crystal  space group  method  result
α-LFP  -  HSE06  electronic permittivity 2.90
ilmenite iron(II) titanate  #148  revTPSS  magnetic moment 0.80 μB per atom